Simulation summary

When the V + Re system (two neutral atoms in free space) (lowest potential curve found, separated-atom asymptote set to zero) is calculated with scalar-relativistic r²SCAN (remark: not checked against measurements), the interaction energy (0.3 Å apart) is 9601.6 eV, the interaction energy (0.35 Å apart) is 6403.3 eV, the interaction energy (0.4 Å apart) is 4362.4 eV, the interaction energy (0.45 Å apart) is 3042.7 eV, the interaction energy (0.5 Å apart) is 2179.4 eV and the interaction energy (0.6 Å apart) is 1185.6 eV.
We ran rev-vdW-DF2 on SiI2/Cu(111) (remark: this method missed its lab check; some starts fell apart, so it may be short-lived) and found that its adsorption energy (negative if bound) is -2.28 eV and its formation energy (against HI(g), SiH4(g) and H2(g)) is -2.36 eV.
We ran transition-state theory on optB88-vdW//r²SCAN+rVV10 on the reaction MoOF5* + H2 → MoHOF4* + HF on MoF6-treated amorphous HfO2 (6.7 OH/nm², bearing MoF5* and F*, with one O transferred from the surface to Mo in the optimized geometry) (10 Pa gas pressure, 1.19 nm² cell) (remark: not checked against measurements; a higher saddle may lie on the way; an unconfirmed saddle; one patch of a glass that a learned potential made; the precursor's own reaction is doubtful; with estimated vibrations) and found that its log10 of the net rate per site in s⁻¹, ignoring competing reactions (150 °C) is -13.6, its log10 of the net rate per site in s⁻¹, ignoring competing reactions (250 °C) is -10.1, its log10 of the net rate per site in s⁻¹, ignoring competing reactions (350 °C) is -7.7 and its log10 of the net rate per site in s⁻¹, ignoring competing reactions (450 °C) is -6.0.
When the gas-phase dissociative ionization e⁻ + RuF(OH) → Ru(OH) + F⁺ + 2 e⁻ is calculated with ωB97M-V//ωB97X-D3(BJ) (remark: not checked against measurements), the thermochemical threshold energy at 0 K is 22.46 eV.
We ran RPBE-D3//r²SCAN+rVV10 on atomic N adsorbed on hydroxylated anatase TiO2(001), with 4.7 terminal OH per nm² (coverage 0.78 per nm², reacted: NH (with H from the surface, on O and Ti)) (remark: not checked against measurements; the real surface's reconstruction is left out; other products may be lower) and found that its reactive adsorption energy from the gas (negative if exothermic) is -2.17 eV.
We ran CCSD(T)//ωB97X-D3(BJ) on the TeOCl2 + O⁻ channel of DEA to gaseous TeO2Cl2 (remark: not checked against measurements) and found that its thermochemical threshold energy at 0 K is 0.73 eV.
When the gas-phase DEA reaction CHFBr2 + e⁻ → CHBr2⁻ + F is calculated with r²SCAN-D4//ωB97X-D3(BJ) (remark: not checked against measurements), the thermochemical threshold energy at 0 K is 2.92 eV.
We ran HSE06 on N_Si in Si-I (spin magnetic moments of 1 and 0 μB in charge states 0 and -1, respectively) (remark: such barriers missed their lab check, and real ones can be far lower) and found that its classical capture barrier from the configuration-coordinate curves (electron capture at charge 0) is 0.00 eV, its Marcus capture barrier (electron capture at charge 0) is 0.00 eV and its Marcus capture barrier (hole capture at charge -1) is 0.54 eV.
When wurtzite AlN with Ca on 8.33% of the cation sites and Zr on 8.33% of the cation sites ((0001) film at 0% biaxial strain, one quasi-random Al40Ca4Zr4N48 cell, single domain) is calculated with LDA (remark: the same calculation in r2SCAN+rVV10 missed its lab check), the piezoelectric constant d33,f of a clamped film (along its normal) is 7.06 pm/V.
When breakup of surface-bound P2 into 2 adsorbed P on Al3Ta(110) terminated by Al is calculated with r²SCAN+rVV10//rev-vdW-DF2 (remark: not checked against measurements), the reaction energy (each species adsorbed separately) is 0.40 eV.
We ran PBE0-D3(BJ)//ωB97X-D3(BJ) on electron ionization of gaseous W(C6H6)(CO)2 with neutral loss of W(C6H6)(CO) to leave CO⁺ and 2 free electrons (remark: not checked against measurements) and found that its thermochemical threshold energy at 0 K is 16.60 eV.
We ran rev-vdW-DF2//r²SCAN+rVV10 on an inhibitor layer of 1-hexyne (bound by BuCCH + H* → C6H11*) on amorphous Al2O3 with 7.2 OH per nm² (1.11 nm² cell) (remark: r2SCAN+rVV10 missed its lab check on layers' densities and losses; one patch of a glass that a learned potential made; sensitive to the site; the slab has a lower form; this layer may not form) and found that its reaction energy per added molecule (from 0 to 0.9 per nm²) is -1.99 eV, its reaction energy per added molecule (from 0.9 to 1.8 per nm²) is -1.97 eV, its reaction energy per added molecule (from 1.8 to 2.7 per nm²) is -1.70 eV, its reaction energy per added molecule (from 2.7 to 3.6 per nm²) is -1.72 eV and its reaction energy per added molecule (from 3.6 to 4.5 per nm²) is -1.12 eV.